Calculations on the neutral point defect v_{Cu} in sulvanite-type Cu₃VTe₄ (copper chemical potential at its upper limit) with r2SCAN+rVV10 yield a formation energy of 0.8 eV. With r2SCAN+rVV10, we obtain for a neutral W vacancy in WMoS4 (Cmm2) (W-rich) a formation energy of 7.1 eV. Calculations on the neutral point defect V_{Ir} in ZrIr₃B₄ (zirconium iridium boride) (P6₃/m, hexagonal) (iridium chemical potential at its upper limit) with DFT (r2SCAN) yield a formation energy of 2.4 eV. With DFT (r2SCAN), we obtain for a neutral Sr vacancy in SrAl2Si2 (P-3m1) (Sr-rich) a formation energy of 3.6 eV. With DFT (r2SCAN), we obtain for a neutral Pr vacancy in Pr3WO6(BO3) (P63) (Pr-rich) a formation energy of 13.1 eV. Calculations on the neutral point defect V_{As} in NbAs (niobium arsenide) (I4₁md, tetragonal) (arsenic chemical potential at its upper limit) with DFT (r2SCAN) yield a formation energy of 4.3 eV. Calculations on the neutral point defect V_{Nb} in Nb₅S₈ (niobium sulfide) (P312, trigonal) (Wyckoff position 1a at (0, 0, 0), Nb-rich limit) with r2SCAN+rVV10 yield a formation energy of 2.1 eV. With DFT (r2SCAN), we obtain for the neutral point defect V_{N} in SrN₂ (strontium nitride) (I4/mmm, tetragonal) (nitrogen chemical potential at its upper limit) a formation energy of 1.1 eV. With DFT (r2SCAN), we obtain for the neutral point defect V_{Ca} in junitoite (CaZn₂Si₂O₇·H₂O) (calcium chemical potential at its upper limit) a formation energy of 9.8 eV. With DFT (r2SCAN), we obtain for a neutral Ta vacancy in BiTa3O9 (P21/m) (site 4f at 0.47 0.01 0.7, Ta-rich) a formation energy of 14.5 eV. Calculations on the neutral point defect V_{O} in Gd₅Lu₃O₁₂ (gadolinium lutetium oxide) (I2₁2₁2₁, orthorhombic) (8d site (0.11, 0.16, 0.38), O-rich conditions) with DFT (r2SCAN) yield a formation energy of 6.8 eV. With r2SCAN+U, we obtain for the neutral point defect V_{In} in InWO₄ (indium tungsten oxide) (Cmmm, orthorhombic) (indium chemical potential at its upper limit) a formation energy of 3.9 eV. Calculations on the neutral point defect V_{H} in Ba₂PdH₄ (barium palladium hydride) (Pnma, orthorhombic) (8d site (0.18, 0.5, 0.66), H-rich conditions) with DFT (r2SCAN) yield a formation energy of 1.1 eV. With DFT (r2SCAN), we obtain for a neutral Si vacancy in NiSi2 (Fm-3m) (Si-rich) a formation energy of 0.3 eV. Calculations on a neutral Mg vacancy in MgF2 (Pbcn) (Mg-rich) with DFT (r2SCAN) yield a formation energy of 14.2 eV. Calculations on the neutral point defect V_{Ti} in Ni₂TiGe (nickel titanium germanide) (Fm3̄m, cubic) (titanium chemical potential at its upper limit) with DFT (r2SCAN) yield a formation energy of 0.2 eV. Calculations on a neutral Y vacancy in Y2Co7 (R-3m) (site 6c at 0 0 0.35, Y-rich) with DFT (r2SCAN) (remark: Another defect let the crystal relax to a form that is 4 meV per atom lower, so the crystal may be unstable, though in a metal so small a gain may come from the sampling of k-points) yield a formation energy of 1.7 eV. With DFT (r2SCAN), we obtain for the neutral point defect V_{Ba} in BaSr₂GaO₄F (I4/mcm, tetragonal) (barium chemical potential at its upper limit) a formation energy of 8.9 eV. With DFT (r2SCAN), we obtain for the neutral point defect V_{Si} in BaSi₇N₁₀ (Pc, monoclinic) (Wyckoff position 2a at (0.42, 0.03, 0.34), Si-rich limit) a formation energy of 9.8 eV. With r2SCAN+rVV10, we obtain for a neutral Te vacancy in Bi4GeTe7 (P-3m1) (site 2c at 0 0 0.22, Te-rich) a formation energy of 1.6 eV. With DFT (r2SCAN), we obtain for the neutral point defect V_{Si} in ZrCrSi₂ (zirconium chromium silicide) (Pbam, orthorhombic) (4h site at (0.04, 0.62, 0.5), Si-rich conditions) a formation energy of 2.2 eV. With DFT (r2SCAN), we obtain for the neutral point defect V_{Ga} in rhombohedral perovskite LaGaO₃ (gallium chemical potential at its upper limit) a formation energy of 9.1 eV. With DFT (r2SCAN), we obtain for the neutral point defect V_{Zn} in ordered ZnSe₀.₈S₀.₂ (R3m, rhombohedral) (Wyckoff position 3a at (0, 0, 0.2), Zn-rich limit) a formation energy of 3.6 eV. With DFT (r2SCAN), we obtain for a neutral S vacancy in BaCoOS (Cmcm) (S-rich) a formation energy of 4.1 eV. With r2SCAN+rVV10, we obtain for the neutral point defect V_{C} in C₄H₂₀MnN₄Te₂ (C2/c, monoclinic) (8f (0.18, 0.21, 0.15), under carbon-rich growth conditions) a formation energy of 0.2 eV. Calculations on the neutral point defect v_{O} in Sr₃V₂O₈ (strontium vanadium oxide) (R3̄m, rhombohedral) (O-rich growth conditions, 6c site at fractional coordinates (0, 0, 0.32)) with DFT (r2SCAN) yield a formation energy of 5.4 eV. Calculations on the neutral point defect V_{Mg} in Ba₂MgB₆O₁₂ (R3̄, rhombohedral) (magnesium chemical potential at its upper limit) with DFT (r2SCAN) yield a formation energy of 11.1 eV. Calculations on the neutral point defect V_{O} in CaCu₃Co₄O₁₂ (calcium copper cobalt oxide) (Im3̄, cubic) (oxygen chemical potential at its upper limit) with r2SCAN+U yield a formation energy of 1.8 eV. With r2SCAN+rVV10, we obtain for a neutral As vacancy in Al4SbAs3 (P-43m) (As-rich) a formation energy of 4.1 eV. With DFT (r2SCAN), we obtain for the neutral point defect V_{Cu} in spinel CuCr₂Se₄ (copper chemical potential at its upper limit) a formation energy of 1.1 eV. With DFT (r2SCAN), we obtain for the neutral point defect V_{Ca} in CaCu₃Ir₄O₁₂ (calcium copper iridium oxide) (Im3̄, cubic) (calcium chemical potential at its upper limit) a formation energy of 6.3 eV. Calculations on the neutral point defect V_{Ba} in double perovskite Ba₂HoRuO₆ (barium chemical potential at its upper limit) with DFT (r2SCAN) yield a formation energy of 8.2 eV.